Simulation summary

We ran r2SCAN+rVV10, from the Fermi surface on cubic Rb₂HgAsBr₆ (No. 225) and found that its average Drude plasma frequency is 2.81 eV.

When cubic ScMo (No. 221) is calculated with r2SCAN, from the Fermi surface, the average Drude plasma frequency is 5.93 eV.